DFT results

Formula & Symmetry & System & Theory & Remark & Result \\
\hline
polar o-ZrO$_{2}$ co-doped with cation-site Y (12.5%) and anion-site F (6.25%) & - & stress-free, one SQS (Zr$_{28}$Y$_{4}$O$_{60}$F$_{4}$), homogeneous switching, polar layers become spacers and spacers become polar & DFT-LDA & not checked against measurements & switching barrier 79.7 meV per formula unit; energy of the reversed state relative to the start, with the dopants left in place 67.7 meV per formula unit; spontaneous polarization (half the charge switched along c) 50.9 μC/cm² \\
O dangling bond (backed by one Si) near the interface of SiO2 on Si(111) & - & 4.2 Å into the a-SiO$_{2}$ from interface 1 & HISS & one site in one model; one charge is only metastable; the defect moves or rebonds away from this site; the same calculation in HSE06 missed its lab check & transition level above valence band of Si (+1/-1) 1.52 eV \\
aqueous deprotonation step [SbCl(OH)$_{5}$]⁻ → [SbOCl(OH)$_{4}$]²⁻ + H⁺ & - & - & ωB97M-V/C-PCM//B3LYP-D4 with no outer waters and a literature proton hydration energy & the same calculation in ωB97M-V/SMD missed its lab check & pKa at 25 °C 23.3 \\
vacancy-compensated Be-doped Pca2₁ HfO$_{2}$, Be on 3.12% of cation sites and vacancies on 1.56% of O sites & - & (001) film, -2% biaxial strain, one Hf$_{31}$BeO$_{63}$ SQS & r²SCAN+rVV10 & - & effective coordination number of Be 3.0; mean bond length of Be 1.563 Å; effective coordination number of Hf 6.7; mean bond length of Hf 2.111 Å; effective coordination number of O 3.3; mean bond length of O 2.085 Å \\
cyclo-C(CH$_{2}$)CHCHCHCH adsorbed on Ir(111) & - & - & RPBE//rev-vdW-DF2 & the same calculation in rev-vdW-DF2 missed its lab check & adsorption energy (negative if bound) -1.94 eV; formation energy (against CH4(g) and H2(g)) 6.49 eV \\
gaseous BeBr2 & - & name: beryllium dibromide & ωB97M-V//ωB97X-D3(BJ) & - & Br 4p share of the orbital emptied by vertical ionization 100 %; root-mean-square radius of the orbital emptied by vertical ionization 2.3 Å \\
NbAl3 & I4/mmm & (211) surface, outer planes as cut: Al/Al/Al/Nb at depths of 0.0/0.4/0.8/1.3 Å, axes: 3.8 × 3.8 × 8.6 Å & rev-vdW-DF2 & not checked against measurements & work function 4.3 eV \\
oxygen vacancy (V_O) in amorphous indium gallium oxide with In:Ga = 1:1 & - & structure 2, 180 atoms per cell & DD-PBE0 & a learned potential made the glass; not checked against measurements; corrected for the glass's own relaxation & transition level below conduction band (+2/0, between each charge's most stable site) 0.21 eV \\
gas-phase reaction Bi(OSiMe3)3 → Bi(OSiMe3)2 + OSiMe3 & - & - & ωB97M-V//PBE0-D3(BJ) & not checked against measurements & bond dissociation enthalpy at 298 K 349.8 kJ/mol; Gibbs energy of reaction at 298 K and 1 bar 288 kJ/mol; Gibbs energy of reaction at 500 K and 1 bar 244 kJ/mol; Gibbs energy of reaction at 700 K and 1 bar 200 kJ/mol \\
Si substituting for Al at the RuAl(110)/Ti-terminated TiN(111) coincidence interface & - & solute coverage 1 atom per 1.64 nm², 13:21 coincidence cell, 11.3° rotation, TiN strained 1.7% and -1.2% & GGA-PBEsol & not checked against measurements; an idealized interface, with no sites tried inside the TiN & segregation energy from a substitutional site in bulk RuAl (negative if bound) (most stable site) -0.25 eV \\
reaction Ru(PhEt)(chd)* + O* → Ru(PhEt)* + cyclo[CH(O)CH2CH2CHCHCH]* on Ru(0001) precovered with 7.5 O per nm² & - & 1.59 nm² cell, PhEt: ethylbenzene, chd: 1,3-cyclohexadiene & harmonic transition-state theory on RPBE//rev-vdW-DF2 & only an estimate, as no saddle converged; may be too fast, as any rise to the separated fragments isn't counted & log10 of the forward rate constant in s⁻¹ (200 °C, per site at unit coverages) -3.8; log10 of the forward rate constant in s⁻¹ (300 °C, per site at unit coverages) -0.7; log10 of the forward rate constant in s⁻¹ (400 °C, per site at unit coverages) 1.4 \\
monoclinic ZrO$_{2}$ & - & silver substitutional on zirconium & G0W0 from r²SCAN + r²SCAN relaxation energies & less sure for a partly filled d or f shell; a charge may not be stable; the host's gap may be too narrow; not converged with the cell's size; not checked against measurements & transition level above valence band (+1/0) 0.85 eV \\
aqueous conversion of [Cu(SO4)(OH)(H2O)4]⁻ (octahedral, doublet, ligand bound by 1 sulfuryl O) to [Cu(SO4)(OH)(H2O)3]⁻ (square pyramidal, doublet, ligand bound by 1 sulfuryl O) & - & balanced by liquid water; ligand, in any protonation state: sulfate & ωB97M-V/SMD//B3LYP-D4 with 12 explicit outer waters and a learned potential's vibrations & not checked against measurements; unsure by about 10 kJ/mol & standard Gibbs energy change at 25 °C 6.0 kJ/mol \\
C & Fd-3m & Al on C's site, charge +1, 2 unpaired electrons, no free-carrier scattering, 1e20 defects/cm³ & r²SCAN + T-matrix and Boltzmann transport & this method missed its lab check on dopants that give free carriers; leaves out scattering by the defect's spin or reorientation; rough, as its spin state depends on the k-points; sensitive to a small gap between the defect's levels & mean phonon-defect scattering rate (4 THz) 0.60 ns⁻¹; mean phonon-defect scattering rate (6 THz) 3.7 ns⁻¹; mean phonon-defect scattering rate (8 THz) 20 ns⁻¹; mean phonon-defect scattering rate (12 THz) 280 ns⁻¹; mean phonon-defect scattering rate (16 THz) 160 ns⁻¹; mean phonon-defect scattering rate (24 THz) 120 ns⁻¹ \\
HfSiO4 & I41/amd & vacancy of Hf next to a vacancy of O, in its lowest form at each charge & r2SCAN meta-GGA & not checked against measurements & relaxation volume (charge 0) 5.0 Å³; slope of the formation energy with tensile biaxial strain in the (001) plane (charge 0) -28 meV/%; slope of the formation energy with tensile strain under uniaxial stress along [100] (charge 0, minimum over orientations) -119 meV/%; slope of the formation energy with tensile strain under uniaxial stress along [100] (charge 0, maximum over orientations) 92 meV/% \\
amorphous Si3N4 with 4.3 NH2 and 4.3 NH per nm² & - & tricarbonyl(trimethylenemethane)ruthenium adsorbed on a full inhibitor layer of hexafluoroacetylacetone (enol) (bound by Hhfac + NH2* → C5HO2F6* + NH3; 1.7 per nm²), 1.16 nm² cell & HSE06-D3(BJ)//r²SCAN+rVV10 & not checked against measurements; one patch of a glass that a learned potential made; the slab has a lower form & molecular adsorption energy (negative if bound) -0.45 eV \\
Al(CH$_{3}$)ClF* → AlClF* + CH$_{3}$* step on the Al-terminated (110) facet of γ-TiAl & - & - & rev-vdW-DF2 & this method puts whole depositions too far uphill & reaction energy (each species adsorbed separately) 0.41 eV \\
MnP-type ZrTe & - & crystal structure from r²SCAN, cell edges b, c, a in order of increasing length & HSE06 hybrid DFT & - & ballistic conductance per area (across the (001) plane) 0.130 ×10¹⁵ S/m²; ballistic conductance per area (across the (100) plane) 0.160 ×10¹⁵ S/m²; ballistic conductance per area (across the (010) plane) 0.191 ×10¹⁵ S/m²; ballistic conductance per area (across the (110) plane) 0.190 ×10¹⁵ S/m²; ballistic conductance per area (across the (101) plane) 0.142 ×10¹⁵ S/m²; ballistic conductance per area (across the (011) plane) 0.179 ×10¹⁵ S/m² \\
(001)-oriented rock-salt MgO/CaO superlattice & - & alternating layers 1 and 1 cation planes thick, unstressed, P4/mmm structure, pseudocubic setting with a ≤ b & r²SCAN+rVV10 & this method missed its lab check & soft-mode frequency along a 131 cm-1; soft-mode frequency along b 131 cm-1; soft-mode frequency along c 112 cm-1; soft-mode share of the ionic permittivity along a 0.93; soft-mode share of the ionic permittivity along b 0.93; soft-mode share of the ionic permittivity along c 0.96 \\
underdense amorphous InGaZnO$_{4}$ of density 5.24 g/cm³ & - & Zn atom (bonded to 4 O; 3.96 Å from the defect) at an O vacancy holding one H (charge -1; as H on metal; the missing O was bonded to 1 Ga and 2 Zn; nearest metals Zn at 1.6 Å, Ga at 1.7 Å, Zn at 2.1 Å, Zn at 2.8 Å and Zn at 3.7 Å) & r2SCAN meta-GGA & not checked against measurements; a learned potential made the glass; it may ionize in a larger cell; metals trap two of the electrons, and in HSE06 such forms are almost never as stable as charge +1; without the cell's charged background, about 0.2 eV higher per unit of positive charge; with the core hole its sign may differ & initial-state Zn 1s binding-energy shift (relative to its element's mean in the defect-free film) -0.20 eV; initial-state Zn 1s binding-energy shift (relative to the same atom without the defect) -0.10 eV \\
gas-phase reaction Ti(OMe)4 + H2O → Ti(OH)(OMe)3 + MeOH & - & - & ωB97M-V//PBE0-D3(BJ) in PySCF & not checked against measurements; the saddle lies below the separated products; the barrier from the reactants' complex may be much higher & activation enthalpy at 298 K (one step, from separated reactants) 7.2 kJ/mol \\
sinoite (Si$_{2}$N$_{2}$O) & - & complex formed by the oxygen vacancy and the oxygen vacancy, charge +2, atom: Si with 3 N at 1.75 to 1.77 Å, 1.4 Å from the defect & r²SCAN ΔSCF & such values missed their lab check; the frozen core may make Si's shifts 10 to 20% too large & core-level Si 2p binding-energy shift (relative to the perfect crystal) 0.52 eV; initial-state part of the Si 2p shift (relative to the perfect crystal) 1.08 eV; final-state (screening) part of the Si 2p shift (relative to the perfect crystal) -0.56 eV \\
the aqueous cleavage of the In-O bond of In(OH)F(H2O)-OIn(OH)2(H2O) (a cluster model of In2O3) by H2O2 (keeping its O-O bond) & - & 3 further explicit waters, etchant at 1 mol/L, a path on which the metal first binds the new group & LC-ωPBE-D3(BJ)/SMD//B3LYP-D4 & this method missed its lab check; includes the metal's uptake of water; the metal may hold too few waters; forms with a further bridge, which can be much lower, were left out & Gibbs energy of the reactant complex relative to the separated reactants (25 °C) -38.5 kJ/mol; Gibbs energy of the first transition state relative to the separated reactants (In-O forms, 25 °C) -9.4 kJ/mol; Gibbs energy of the first intermediate relative to the separated reactants (with the bond whole and a new group other than water on the metal, 25 °C) -33.2 kJ/mol; Gibbs energy of the second intermediate relative to the separated reactants (with the bond whole and a new group other than water on the metal, 25 °C) -43.9 kJ/mol; Gibbs energy of the third transition state relative to the separated reactants (In-O breaks and H transfer, 25 °C) 8.0 kJ/mol; Gibbs energy of the product complex relative to the separated reactants (25 °C) -17.3 kJ/mol \\
ZnO (space group P63mc) doped with 1.2×10²¹ cm⁻³ Nb (2.78% of the Zn sublattice) & - & periodic array of neutral dopants, at the undoped r2SCAN lattice, site symmetry m, no spin-orbit coupling & LAK on r²SCAN geometries & not checked against measurements; another form is close in energy, and other methods may prefer it & mean energy of the second-lowest majority-spin Nb d level in the conduction band (above the valence band edge) 4.77 eV; bottom of the second-lowest majority-spin Nb d level in the conduction band (above the valence band edge) 4.42 eV; top of the second-lowest majority-spin Nb d level in the conduction band (above the valence band edge) 5.12 eV; filling of the second-lowest majority-spin Nb d level in the conduction band 0.0 %; share on Nb of the second-lowest majority-spin Nb d level in the conduction band 50 % \\
Si(001)-2×1 with H background coverage around the reaction site and one P atom just beneath that site & - & reaction SiHCl3(g) → SiHCl2* + Cl* (dissociative adsorption) at the two atoms of one dimer (bare Si and bare Si), 2.36 nm² surface cell & HSE06-D3(BJ)//r²SCAN+rVV10 & r2SCAN+rVV10 missed its lab check on barriers & activation barrier (from the adsorbed state) 0.27 eV; transition-state energy (relative to the separated reactants) -0.30 eV; overall barrier (largest rise from any state to a later one) 0.27 eV \\
monoclinic HfO$_{2}$ & - & rhodium substitutional on hafnium, net magnetization 3 μB (q = +2), 2 μB (q = +1) & DD-r²SCAN & the same atoms are lower as another defect; the spin is unsure & mass-weighted displacement ΔQ between the charge states (+2/+1) 3.12 amu^½ Å; largest displacement of an atom between the charge states (+2/+1) 0.13 Å \\
the gas-phase reaction Al(acnac)3 → Al(acnac)2 + acnac & - & acnac: 4-methylamino-3-penten-2-onato & ωB97M-V//PBE0-D3(BJ) & not checked against measurements; the program warned about an electronic state & bond dissociation enthalpy at 298 K 438.1 kJ/mol; Gibbs energy of reaction at 298 K and 1 bar 365 kJ/mol; Gibbs energy of reaction at 500 K and 1 bar 315 kJ/mol; Gibbs energy of reaction at 700 K and 1 bar 266 kJ/mol \\
Lu-substituted wurtzite Ga$_{0.75}$Sc$_{0.25}$N (12.5% cation-site substitution) & - & stress-free, Ga$_{30}$Sc$_{12}$Lu$_{6}$N$_{48}$ SQS supercell, one configuration & r2SCAN meta-GGA & not checked against measurements & electromechanical coupling kt² 14.7 % \\
bare Cu(111) surface & - & (cyclopentadienyl)tris(dimethylamido)hafnium adsorbed on a full inhibitor layer of hexanethiol (bound by HexSH → C6H13S* + ½ H2; 6.1 per nm²), less one molecule per cell,, 1.48 nm² supercell, gas pressure 10 Pa & transition-state theory on rev-vdW-DF2//r²SCAN+rVV10 & not checked against measurements; with estimated vibrations & log10 of the equilibrium fractional coverage by the intact molecule, ignoring reactions (250 °C) -11.0 \\
free-standing defect-free H-phase MoS$_{2}$ monolayer with one Li adatom, at 2% biaxial tensile strain & - & at the saddle point for penetration through the sheet & r²SCAN+rVV10 & the spin state depends on the k-mesh; the saddle is unconfirmed & Hirshfeld moment of Li 0.07 μB; net spin moment 3 μB \\
gas-phase dissociative electron attachment e⁻ + (SiMe2OMe)2O → CH3Si(O)(CH3)OCH3⁻ + SiMe2(OMe) & - & parent molecule: 1,3-dimethoxytetramethyldisiloxane & B2GP-PLYP-D3(BJ)//ωB97X-D3(BJ) & not checked against measurements & thermochemical threshold energy at 0 K 2.97 eV \\
monoclinic ZrO$_{2}$, space group P21/c, doped with barium (6.25% of cation sites) and containing 3.12% compensating oxygen vacancies & - & epitaxial constraint: polar phase (111), biaxial strain +2%, orientation of lowest energy for this phase, 1 SQS, Zr$_{30}$Ba$_{2}$O$_{62}$ & r²SCAN+rVV10 & not checked against measurements & mean static permittivity (at fixed strain) 21.4; static permittivity normal to the film (at fixed strain, with its long axis at about 55° to the film's normal, its twofold axis at about 55° to the film's normal and the normal within its obtuse angle) 22.6; mean optical permittivity 4.95; lowest principal static permittivity (at fixed strain) 18.3; middle principal static permittivity (at fixed strain) 22.7; highest principal static permittivity (at fixed strain) 23.2 \\